DFT results

MACE-MPA-0 (machine-learned potential) run on Mo2 Se8 Ta1 W1 (Pmm2) (remark: doubtful: it includes the strain energy of another functional's geometry) finished: mixing enthalpy with respect to Pmm2 TaW3Se8 and Pmm2 TaMo3Se8 = 5.711 meV per atom